{"compound": "monoclinic As2Se3", "space_group": "P2_1/c, no. 14", "method": "r2SCAN+rVV10", "mass per unit volume [g cm⁻³]": 4.91, "E_compound − E_competing phases [meV atom⁻¹]": -34, "atomization energy per atom [eV per atom]": 2.98, "observed": "density 4.85 g/cm³ (monoclinic, single crystal, 293 K); As2Se3 (phase not stated): cohesive energy 2.93 eV per atom (heats of formation)"}
{"compound": "Ca4Si3O9(OH)2", "space_group": "Ama2", "method": "r2SCAN", "mass per unit volume [g cm⁻³]": 2.91, "E_compound − E_competing phases [meV atom⁻¹]": 1, "atomization energy per atom [eV per atom]": 5.88, "observed": "Ca4Si3O9(OH)2 (foshagite, P-1): density 2.73 g/cm³"}
{"compound": "Na3BaNiGe", "space_group": "P4/nmm, no. 129", "method": "r2SCAN", "mass per unit volume [g cm⁻³]": 2.90, "E_compound − E_competing phases [meV atom⁻¹]": 17, "atomization energy per atom [eV per atom]": 2.56, "density of states at the Fermi energy [per eV per atom]": 0.49}
{"compound": "Y2C2HCl", "space_group": "Cm", "method": "r2SCAN+rVV10", "mass per unit volume [g cm⁻³]": 4.08, "E_compound − E_competing phases [meV atom⁻¹]": 75, "atomization energy per atom [eV per atom]": 5.64, "density of states at the Fermi energy [per eV per atom]": 0.30}
{"compound": "CsBiO2", "space_group": "Pma2", "method": "r2SCAN+rVV10", "mass per unit volume [g cm⁻³]": 6.26, "E_compound − E_competing phases [meV atom⁻¹]": 75, "atomization energy per atom [eV per atom]": 3.69}
{"compound": "RaInSn4", "space_group": "P6/mmm, no. 191", "method": "r2SCAN+rVV10", "mass per unit volume [g cm⁻³]": 7.29, "E_compound − E_competing phases [meV atom⁻¹]": 52, "atomization energy per atom [eV per atom]": 3.32, "density of states at the Fermi energy [per eV per atom]": 0.45}
{"compound": "Li3Pd2Au", "space_group": "P-3m1, no. 164", "method": "r2SCAN", "mass per unit volume [g cm⁻³]": 8.30, "E_compound − E_competing phases [meV atom⁻¹]": 76, "atomization energy per atom [eV per atom]": 3.12, "density of states at the Fermi energy [per eV per atom]": 0.25}
{"compound": "NaBiTi2O6", "space_group": "Amm2, no. 38", "method": "r2SCAN", "mass per unit volume [g cm⁻³]": 5.89, "atomization energy per atom [eV per atom]": 5.63, "observed": "Na0.5Bi0.5TiO3 (alloy, rhombohedral perovskite, R3c): density 6.01 g/cm³ (ceramic, X-ray density, powder XRD Rietveld)"}